First-principles data

[SevenNet-0 (machine-learned potential)] SrNi2Ga2 (I4/mmm): atomic volume = 19 Å3/atom
[HSE06] NaCaIrH6 (P4/nmm): electron band mass = 0.53 m_e
[rev-vdW-DF2] Nb2CSe2 (R-3m), under biaxial strain of -1% in the (0001) plane (remark: doubtful: the average over energy may be far from the value at the Fermi level itself, and can even change the other way): near-Fermi-level density of states (DOS, window half-width ≈ 0.2 eV) = 0.215 states/eV per atom
[PET-OMat-S (machine-learned potential)] ordered HfRuSi0.5Ge1.5 (Amm2) (remark: without LO-TO splitting): highest phonon wavenumber at q = 0 (without LO–TO splitting) = 390 cm⁻¹
[BEEF-vdW] Mo5Ru3Ni2 (Cm), at 7.5 GPa: calculated energy gap = 0.0 eV
[SCAN0] Gd2CN2O2 (P-3m1): calculated energy gap = 5.7 eV
[HSE03] CFN (Imm2): calculated min. direct gap = 7.578 eV
[r²SCAN+rVV10] Ti2MoTe6 (P-6m2), lattice parameters set to W2MoTe6 values: calculated energy gap = 0.0 eV
[r²SCAN+rVV10] MnTe2 (R-3m), under biaxial strain of -0.8% in the (0001) plane: near-Fermi-level density of states (DOS, window half-width ≈ 0.2 eV) = 0.421 states/eV per atom, spin polarization near the Fermi level = 64.72 %, largest atomic spin magnetic moment = 3.644 Bohr magnetons, energy relative to the unstrained structure = 0.790 meV atom⁻¹, direction-averaged in-plane stress σ_ip (positive for tension) = -0.579 GPa; vs measured: unstrained MnTe2 (cubic, Pa-3): ordered moment 5 μB (for Mn, 4.2 K)
[revTPSS] V5Pd (P4/mmm): near-Fermi-level density of states (DOS, window half-width ≈ 0.2 eV) = 1.111 states/eV per atom
[r²SCAN] NiPbF6 (R-3): heat of formation = -2.2 eV/atom
[PBEsol+DMFT] TiAlO3 (Pnma), -1.5% axial strain in the [010] direction: largest paramagnetic-state d-shell local moment at long times = 0.969 Bohr magnetons, largest instantaneous d-shell moment m_inst = 1.321 Bohr magnetons
[PBEsol] CaSb2RuO6 (R3): atomic volume = 14 Å3/atom
[rev-vdW-DF2] Ge2MnTe4 (R-3m), under biaxial strain of +0.5% in the (0001) plane (remark: doubtful): energy relative to the unstrained structure = 0.272 meV atom⁻¹
[r²SCAN] CaGdPTe (R3m): electron band mass = 0.33 m_e
[PBEsol+U] BaNiO2 (P3_121), uud spin arrangement: largest atomic spin magnetic moment = 1.678 Bohr magnetons